DFT results

crystal	system	functional	result
gas-phase abstraction pathway from HfI4 + CH3 to HfI3 + CH3I	-	ωB97X-D3(BJ)	first product's Hirshfeld charge on hafnium 0.37 e; length of the newly formed C–I bond in the second product 2.12 Å; Mayer's bond order for the new carbon-iodine bond in the second-listed product 1.05; Hirshfeld charge of the carbon atom in the second product -0.12 e
gas-phase reaction HfCp2Cl2 + Si(NH2)3 → HfCp2Cl + SiCl(NH2)3	second reactant: a molecular model of a K centre, which is a threefold Si with an unpaired electron; surface modeled: silicon nitride	ωB97X-D3(BJ)	first product's Hirshfeld charge on hafnium 0.39 e; length of the newly formed Si–Cl bond in the second product 2.07 Å; Mayer's bond order for the new silicon-chlorine bond in the second-listed product 1.10; Hirshfeld charge of the silicon atom in the second product 0.44 e